Calculated properties

crystal	case	method	remark	result
F-terminated Si(100)-(2×1) (one F per dimer atom)	etch step (*O)(*Si)(*SiF)SiF + F2(g) → (*O)(*SiF)SiF2 + *SiF (F2 breaking the Si-Si back bond; O inserted in one of its back bonds), 1.18 nm² surface cell	HSE06-D3(BJ)//r2SCAN+rVV10	not checked against measurements	ΔE_rxn from isolated reactants to product -7.51 eV
(Zn, Ti)-codoped w-AlN with Zn on 16.7% and Ti on 16.7% of cation sites	film orientation (0001), biaxial strain +1%, one Al₃₂Zn₈Ti₈N₄₈ SQS, switching path: uniform, via layered hexagonal	r2SCAN+rVV10	not checked against measurements	barrier height for polarization switching 261.0 meV per formula unit; energy of the switched state relative to the initial state, with the dopant sites unchanged -2.4 meV per formula unit; Ps = ΔP/2 along the c axis 123.7 μC/cm²
AlN (aluminum nitride)	Zr on the Al site (ZrAl), charge 0, spin 1/2, about Cs symmetry, nucleus: Zr with 5 N at 2.06 to 2.74 Å, part of the defect and with the most spin	HSE06	hardly checked against measurements for such a metal; much of the isotropic part may be the PAW potential's error; the isotropic part is numerically unsure by about 3 MHz; the orbital term is left out, and may be large; the isotropic part lacks core polarization	isotropic ⁹¹Zr HFCC 89.3 MHz
bare GaAs(110) surface	F atom (bonded to B; F-B 1.34 Å) of intact adsorbed BF3, 0.74 nm⁻² coverage	r2SCAN ΔSCF on r2SCAN+rVV10 geometries	its lab check passed, but had no case like this	F 1s BE (vs. E_vac of the adsorbate-free surface, one-point calibration to experiment) 690.97 eV